Calculated properties

fluorinated monoclinic HfO2(-111), with 18.3 F per nm², surface Hf atom (bonded to 7 O and F; 5.5 Å below the adsorbate-free surface's top heavy atom) beside intact adsorbed HfI4, coverage 0.76 per nm²; r2SCAN ΔSCF on r2SCAN+rVV10 geometries (remark: its lab check passed, but had no case like this; the surface is metastable, as it has a lower form; its calibration, in a metal, may not carry over; at best metastable, as a reacted form is lower; a bond of the surface opens; less sure for a transition metal in a compound); BE(Hf 4f7/2) relative to E$_{vac}$ of the surface prior to adsorption (single-line experimental calibration) 23.74 eV